Calculated properties

ZrNi4Ga [F-43m, No. 216] by r²SCAN → small-sphere absorption in water over the 400–700 nm range 13 μm²/μm³, small-sphere absorption in water over the 700–1350 nm range 4.5 μm²/μm³
TaNi2Zn [P4/mmm] by r²SCAN → small-sphere absorption in water over the 400–700 nm range 19 μm²/μm³, small-sphere absorption in water over the 700–1350 nm range 4.7 μm²/μm³
Au2TaAl [P4mm, No. 99] by r²SCAN → small-sphere absorption in water over the 400–700 nm range 13 μm²/μm³, small-sphere absorption in water over the 700–1350 nm range 5.5 μm²/μm³
Sr2RhPdIn4 [Amm2, No. 38] by r²SCAN → small-sphere absorption in water over the 400–700 nm range 21 μm²/μm³, small-sphere absorption in water over the 700–1350 nm range 6.4 μm²/μm³